| formula | symmetry | case | theory | remark | result |
|---|---|---|---|---|---|
| dissociative electron ionisation of an isolated NiO molecule (products: Ni, O⁺, 2 e⁻) | - | - | ωB97M-V//ωB97X-D3(BJ) | not checked against measurements; the double hybrid and the other functionals disagree | thermodynamic threshold (T = 0 K) 17.43 eV |
| step with initial state cyclo[C(CHC)CCCHCHCH]* and final state CCHCHCHC(C)CHC* on Ru (0001) | - | - | harmonic transition-state theory on RPBE//rev-vdW-DF2 | - | log10 k_f(200 °C) in s⁻¹ 3.7; log10 k_f(300 °C) in s⁻¹ 5.4; log10 k_f(400 °C) in s⁻¹ 6.6; log₁₀ of the backward rate constant k_b (s⁻¹) at 300 °C 4.3 |
| gaseous Ge(O)Me2⁺ | - | doublet, cation of: dimethyloxogermanium | ωB97X-D3(BJ) | - | zero point energy (ZPE) 2.054 eV |
| nitrogen at the Σ9 (114)[1-10] symmetric tilt grain boundary in bcc molybdenum | - | best interstitial site found, one segregated atom per 0.84 nm² of boundary plane | r²SCAN | this method missed its lab check | E_seg vs. interstitial solute in bulk Mo (E_seg < 0: segregation favored) -2.25 eV |
| an isolated pair of neutral Lu and Os atoms | - | lowest electronic state found, classical scattering by the repulsive part of the potential, by centre-of-mass energy | scalar-relativistic ωB97M-V | not checked against measurements | transport cross section at 100 eV 4.95 Å²; transport cross section at 300 eV 3.41 Å²; transport cross section at 1000 eV 2.10 Å²; transport cross section at 3000 eV 1.25 Å² |
| H_i near the interfaces of the HfO2/SiO2/Si(001) stack | - | 6.5 Å into the Si from interface 1, the upper (001) face of Si against SiO2, bonded to 2 Si at charge +1, bonded to 1 Si at charge -1 | TASK | one site in one model; a metastable level in HSE06; its depth differs with its charge; the same calculation in HSE06 missed its lab check | +1/0 trap level above the silicon valence band edge 0.70 eV |
| C_i near the SiO2/4H-SiC interface on the polar c-plane faces | - | 4.5 Å deep in a-SiO2 on C-face 4H-SiC (000-1), interface 2, bonded to 1 O and 1 Si in charge state +2, to 1 O and 2 Si in charge state -2 | HSE | one site in one model | integrated spin density in charge state +2 0.00 μ_B; nearest-neighbor distance of the C atom, to O, charge state +2 1.109 angstrom; atomic charge of C in the intrinsic atomic orbital basis, charge state +2 0.34 e |
| InAs (space group F-43m) doped with 2.8×10²⁰ cm⁻³ C occupying 1.56% of the As sublattice | - | ordered neutral dopants, r2SCAN+rVV10 lattice parameters of the pristine host, spin-orbit coupling neglected | TASK on r²SCAN geometries | the same calculation in HSE06 missed its lab check | upward shift of the absorption onset energy 0.185 eV; free-hole optical mass m_opt 0.459 m_e; unscreened Drude plasma energy 0.913 eV |
| elementary step Ti(NH3)Br* → Ti(NH2)Br* + H* at the N/Ti-terminated (100) surface of TiN | - | - | optB88-vdW//rev-vdW-DF2 | this method puts whole depositions too far uphill | reaction energy for separately adsorbed reactants and products -0.90 eV |
| ZrO2 in the polar orthorhombic Pca2_1 structure with Al replacing 3.12% and Ga replacing 3.12% of the cations, charge-balanced by vacancies on 1.56% of the O sites | - | fully relaxed (zero stress), one Zr30AlGaO63 SQS realization, single ferroelectric domain, Voigt axes 1 ∥ long lattice vector and 3 ∥ P counted from fluorite | GGA-PBEsol | not checked against measurements | stiffness matrix element C11 306 GPa; stiffness matrix element C22 361 GPa; stiffness matrix element C33 368 GPa; stiffness matrix element C23 124 GPa; stiffness matrix element C13 96 GPa; stiffness matrix element C12 123 GPa |
| Ir | No. 225 | interstitial C paired with Al substituting for Ir, 108-site supercell, pair separation 4.33 Å, 1 common host neighbor, C coordinated by 6 Ir | r²SCAN | - | closest C-Ir contact 2.03 angstrom |
| ferroelectric LiNbO3 | - | Ru_{i} defect | HSE | a lower state may be missing; a further charge may be stable; this method missed its lab check | lowest value of q among the stable charge states 0.00 e |
| the aqueous cleavage of the Si-N bond of Si(NH2)3-N(SiH3)2 (a cluster model of silicon nitride) by OH⁻ with N(CH3)4⁺ | - | 3 further explicit waters, etchant at 1 mol/L, its parts already together, associative path | ωB97M-V/C-PCM//B3LYP-D4 | this method missed its lab check; the change with temperature is unreliable; ωB97M-V's Si-N barriers are far below those from measured etch rates | base-10 logarithm of the per-bond Eyring rate in s⁻¹ at 80 °C and a pre-associated etchant concentration of 1 mol L⁻¹ 2.8 |
| NH2-terminated α-cristobalite SiO2(101) (4.9 NH2/nm²) | - | band of the symmetric N-H stretch of weakly hydrogen-bonded NH2 bonded to Si (the higher in wavenumber of 2 such; 2 modes per cell) at the reacting site before the step N-H* + Hf(NEtMe)4 → N-Hf(NEtMe)3* + HNEtMe, 1.6 nm² surface cell | r²SCAN+rVV10 | one of several forms of this termination | mean bond distance of the stretching bonds 1.015 angstrom; bond-parallel Cartesian force constant k_∥ between the two bonded atoms 40.7 eV/Å²; d(H···N) 2.47 angstrom |
| gas-phase dissociative electron attachment e⁻ + GeMe3(NMe2) → GeMe2(NMe2) + CH3⁻ | - | - | B2GP-PLYP-D3(BJ)//ωB97X-D3(BJ) | not checked against measurements | thermodynamic threshold (T = 0 K) 3.29 eV |
| clean Ta(110) | - | ordered monolayer of the phosphonic acid C18H39O3P (R-PO(OH)2 → RPO3H* + ½ H2, R = octadecyl) | optB88-vdW on rev-vdW-DF2 geometries | this kind of calculation missed its lab check | optimal packing density among 3.72, 4.35 and 5.21 (lowest energy per molecule) 3.72 molecules/nm² |
| pseudomorphic Ti on Hf(0001) | - | 3 monolayers | r²SCAN+rVV10 | the slab's magnetism may be an artefact | WF 3.84 eV; nearest-neighbor distance from the first layer to substrate Hf 2.96 angstrom; unsigned Hirshfeld spin moment per atom in the outermost layer 1.31 μ_B; top-layer ε_d relative to E_F 1.06 eV |
| elementary step *C2H4 → 2 *CH2 on the Ru/Si-terminated (110) facet of CsCl-structured RuSi | - | - | optB88-vdW//rev-vdW-DF2 | not checked against measurements | reaction energy for separately adsorbed reactants and products 1.24 eV |
| monoclinic HfO2 | - | Cu_{i} defect, charge 0, spin 1/2, about C1 symmetry, nucleus: O with 4 Hf at 2.09 to 2.30 Å and 1 Cu at 2.20 Å, 2.2 Å from the atom with the most spin | r²SCAN on HSE06 geometries | this charge is never the stable one | ¹⁷O NQCC 1.31 MHz; net spin within the atom's Voronoi cell 0.077 electrons |
| reaction of the OH⁻ anion with SiH(GeH3)2–GeH3 (model compound for SiGe) that cleaves the Si–Ge linkage in water | - | with 3 extra explicit water molecules and 1 M etchant, via an associative route | PBE0-D3(BJ)/SMD//B3LYP-D4 | this method missed its lab check; the change with temperature is unreliable; ωB97M-V's barriers for Ge and SiGe are far above those from measured etch rates | base-10 logarithm of the per-bond Eyring rate in s⁻¹ at 80 °C and an etchant concentration of 1 mol L⁻¹ 2.2 |
| a-Al2O3 (7.2 OH/nm²) | - | reaction O-H* + Hf(OtBu)4 → O-Hf(OtBu)3* + tBuOH (Hf(OtBu)4 = tetrakis(tert-butoxo)hafnium), lateral cell area 2.22 nm², under 10 Pa of gas | transition-state theory on optB88-vdW//r²SCAN+rVV10 | r2SCAN+rVV10 missed its lab check on sticking probabilities; an approximate top, which may be no true saddle; one patch of a glass that a learned potential made; other bonds change too; the slab has a lower form | lg(k_rev/s⁻¹), T = 250 °C 10.2; decadic logarithm of the reaction probability per incident molecule at 250 °C 0.0 |
| reaction TaCp(CO)4* → Ta(CO)4* + (Cp)* on Al-terminated Al3Ta(110) | - | - | rev-vdW-DF2 | this method puts whole depositions too far uphill | reaction energy for separately adsorbed reactants and products -1.10 eV |
| monoclinic ZrO2 | No. 14 | V_{O}-V_{O} pair, charge +1, spin 1/2, on the O site with 4 Zr at a mean 2.21 Å and the O site with 3 Zr at a mean 2.09 Å, about C1 symmetry, nucleus: Zr with 5 O at 2.03 to 2.23 Å, 3.47 Å from the atom with the most spin | HSE | hardly checked against measurements for such a metal; much of the isotropic part may be the PAW potential's error; the isotropic part is numerically unsure by about 3 MHz; the orbital term is left out, and may be large; the isotropic part lacks core polarization | smallest-magnitude principal value of the ⁹¹Zr hyperfine tensor -8.57 MHz; zirconium-91 principal hyperfine coupling (intermediate in magnitude) -11.3 MHz; zirconium-91 principal hyperfine coupling (largest in magnitude) -41.7 MHz |
| HfF4 (amorphous) | - | reaction Hf* + 4 F* + 3 Zn(C2H5)2(g) → Hf vacancy + HfF(C2H5)3(g) + 3 ZnF(C2H5)(g) at a top Hf atom (originally bonded to 6 F), 1.39 nm² supercell | r²SCAN+rVV10 | this method missed its lab check on which materials etch; one site of one small amorphous model | overall reaction energy per removed atom 6.51 eV |
| zinc-blende InP | F-43m | Al migration by the vacancy mechanism, path: the lowest for long-range travel, on In's site, paired with a vacancy of In, charge -3 | GGA-PBEsol | the same calculation in r2SCAN missed its lab check | migration volume (positive if pressure raises the barrier) -2.0 Å³; strain derivative of the migration barrier for biaxial strain in the (001) plane (tensile positive), minimum over orientations -41 meV/%; rate of change of the diffusion barrier with equibiaxial tensile strain in the (001) plane, highest value over orientations 104 meV/%; (∂E_m/∂ε)_min over orientations, uniaxial stress along [110], tension positive -21 meV/%; largest (most positive) strain coefficient of the migration energy among orientations, under uniaxial tension along [110] 61 meV/% |
| RuAl(110) (clean surface) | - | Cl atom (in Cl4Mo; bonded to Mo, and to Ru of the surface; one of 2 alike) of reacted MoCl5 (split into Cl4Mo (on Al and Ru) and Cl (on Al and Ru)), adsorbate coverage of 1.00 per nm² | PBEsol ΔSCF on r²SCAN+rVV10 geometries | not checked against measurements; other products may be lower | Cl 2p3/2 core-level shift (CLS) from Cl bound to H in gas-phase HCl after conversion to the vacuum scale by adding the adsorbate-free surface's work function -3.99 eV |
| F⁻ + SiCl⁺ ion-pair channel of gas-phase SiFCl under electron impact | - | - | r²SCAN-D4//ωB97X-D3(BJ) | not checked against measurements | thermodynamic threshold (T = 0 K) 10.44 eV |
| bcc W(100) with one adsorbed W atom per cell | - | 161 Å² surface cell | r²SCAN + Boltzmann transport | this method missed its lab check; the bare face reconstructs in this cell | 1 - p (0 for a specular surface) 0.683; resistivity increase due to surface scattering times film thickness, per surface, for thick films 13.29 μΩ cm nm; effective diffuse-scattering area per defect 41.1 Å²; surface-defect resistivity increase times thickness, referred to the clean surface, per 1 nm⁻² of defects 8.00 μΩ cm nm |
| clean Cu(100) | - | ordered monolayer of the alkyne C6H10 (R-C≡CH → RCC* + ½ H2, R = butyl), 3.94 molecules/nm², 1 per cell | rev-vdW-DF2 | not checked against measurements | energy of reaction per attached molecule starting from the unfunctionalised substrate and the gas (negative if downhill) -1.33 eV; area-normalised energy of reaction between the uncoated substrate and the vapour (negative when exothermic) -5.3 eV/nm²; bare-substrate work function 4.84 eV |
| H diffusion in tetragonal WSi2 from the subsurface toward the Si-terminated (112) facet | - | H coverage 9.7 nm⁻² (8 per cell), least strongly bound atom, lowest-energy site at depth 2.15–4.3 Å → lowest-energy subsurface site at depth ≤ 2.15 Å, others stay on the surface | BEEF-vdW on rescaled rev-vdW-DF2 geometries | not checked against measurements | ZPE-uncorrected overall barrier 0.02 eV |
| hexagonal La2O3 | No. 164 | Pd_{La} defect | DD-RSH-CAM | less sure for a partly filled d or f shell; r2SCAN misplaces the host's 4f levels; the host's gap may be too wide | triple donor level (+3/+2) above E_v 1.65 eV; triple donor level (+3/+2) below E_c 4.63 eV; transition level (+2/-1) above E_v 1.95 eV; transition level (+2/-1) below E_c 4.33 eV |
| AlEt3 adsorbed on Si(100)-(2×1), with one OH and one H on each dimer, and every OH on the same side of the row | - | adsorbed as the whole molecule, 0.85 per square nanometre | r²SCAN+rVV10 | not checked against measurements; counts from the monomer, though the vapour can be largely dimers | electronic adsorption energy ΔE_ads, exothermic negative -1.42 eV |